Simulation summary

| crystal | symmetry | method | density [g/cm³] | energy above competing phases [meV/atom] | cohesive energy [eV/atom] |
|---|---|---|---|---|---|
| PdZn₁₇HgTe₁₈ | #31 | r²SCAN | 5.86 | 35 | 2.41 |